| formula | space group | system | theory | In displacement from the ideal lattice site [Å] |
|---|---|---|---|---|
| β-Si3N4 | P63/m | In on Si's site, charge -1 | DFT (r2SCAN) | 0.10 |